DFT results

When gamma-CuI is calculated with GFN1-xTB (tight binding), the computed VBM–CBM gap is 2.68 eV. Experiment gives CuI (F-43m) a band gap of 3.0 eV.
When a two-dimensional structure of CdO (-2.4% biaxial strain in its plane) is calculated with PBE, the computed VBM–CBM gap is 0.00 eV.
We ran PBE+U on MgV2Nb2O9 (Cmc21) and found that its a-axis length is 23.26 Å, its length of lattice vector b is 5.086 Å and its unit-cell parameter c is 5.338 Å.
We ran PBE on monoclinic PtNiGeSi (P2₁/m, no. 11) (+1% uniaxial strain along [100]) and found that its volume is 14.7 A^3/atom.